DFT results

* VRb3O3Se in R3c, No. 161: r2SCAN+rVV10 shifted to the HSE06 gap no(589 nm) 1.84, n (E ∥ c, λ = 589 nm) 1.94
* Sn2BaF10 in C2/c, No. 15: r2SCAN shifted to the HSE06 gap n (λ = 589 nm, E nearly ⊥ ab) 1.50, refractive index for 589 nm light polarised parallel to the b-axis 1.50, RI at 589 nm (vibration direction 5° from a) 1.52
* PuYO5 in C2/c, No. 15: r2SCAN shifted to the HSE06 gap n (E ∥ c, λ = 589 nm) 2.23, n(589 nm) for E ⊥ bc 2.34, refractive index for 589 nm light polarised parallel to the b-axis 2.47
* MoO8N2 in P21/c, No. 14: r2SCAN+rVV10 shifted to the HSE06 gap refractive index at 589 nm at 22° to the c axis 1.90, refractive index for 589 nm light polarised parallel to the b-axis 1.93, RI at 589 nm (vibration direction 44° from a) 2.01
* RuCaLi2Cl8 in P-1, No. 2: r2SCAN+rVV10 shifted to the HSE06 gap n (λ = 589 nm, E nearly ⊥ ab) 1.96, RI at 589 nm (vibration direction 6° from a) 2.18, refractive index at 589 nm in a direction 11° from the b axis 2.68
* W3Y2Ba6O18 in R-3m, No. 166: r2SCAN shifted to the HSE06 gap no(589 nm) 2.15, n (E ∥ c, λ = 589 nm) 2.10
* TlH2Cl3 in C2/c: r2SCAN shifted to the HSE06 gap + SOC refractive index at 589 nm at 40° to the c axis 1.78, RI at 589 nm (vibration direction 17° from a) 1.90, refractive index for 589 nm light polarised parallel to the b-axis 1.90
* Tl2WCl2F4 in C2/m: r2SCAN+U shifted to the HSE06 gap refractive index at 589 nm at 25° to the c axis 1.93, refractive index for 589 nm light polarised parallel to the b-axis 1.98, RI at 589 nm (vibration direction 21° from a) 2.03
* CoK2P4O12 in Cc, No. 9: r2SCAN+U shifted to the HSE06 gap principal refractive index at 589 nm (axis close to the bc-plane normal) 1.57, refractive index at 589 nm at 6° to the c axis 1.59, refractive index for 589 nm light polarised parallel to the b-axis 1.59
* NbBa2O3N in Immm, No. 71: r2SCAN shifted to the HSE06 gap a-axis refractive index at 589 nm 2.19, refractive index for 589 nm light polarised parallel to the b-axis 3.34, n (E ∥ c, λ = 589 nm) 2.34
* NpK5O5 in C2, No. 5: r2SCAN shifted to the HSE06 gap RI at 589 nm (vibration direction 9° from a) 1.78, n (λ = 589 nm, E nearly ⊥ ab) 1.82, refractive index for 589 nm light polarised parallel to the b-axis 1.94
* AlFeO3 in Pnma, No. 62: r2SCAN+U shifted to the HSE06 gap a-axis refractive index at 589 nm 2.22, refractive index for 589 nm light polarised parallel to the b-axis 2.14, n (E ∥ c, λ = 589 nm) 2.24